First-principles data

a Ga dangling bond with three N back-bonds and added NH2 near the SiO2 interface on the polar faces of GaN (d = 0.7 Å into GaN, interface 1: Ga-polar GaN(0001)/SiO2) was studied in r²SCAN (remark: one site in one model; one charge is only metastable; a lower structure may be missing; the passivant also bonds to other atoms; its depth differs with its charge; the same calculation in HSE06 missed its lab check), where its thermodynamic charge-state transition energy (+1/0) from the valence band top of GaN equals -0.10 eV.

O on N's site with added H near the interface of Si3N4 on the polar faces of GaN (d = 1.4 Å into GaN, interface 1: Ga-polar GaN(0001)/Si3N4) was studied in HSE (remark: one site in one model; one charge is only metastable; includes a wider rearrangement of the stack; its depth differs with its charge; this method missed its lab check), where its thermodynamic charge-state transition energy (+2/+1) from the valence band top of GaN equals 4.56 eV.

Si on Ga's site with added H near the interface of Al2O3 on GaN(0001) (0.9 Å into the GaN from interface 1, the Ga face, (0001), of GaN against Al2O3) was studied in TASK (remark: one site in one model; the passivant doesn't stay bonded at the defect; the same calculation in HSE06 missed its lab check), where its thermodynamic charge-state transition energy (+2/0) from the valence band top of GaN equals 2.36 eV.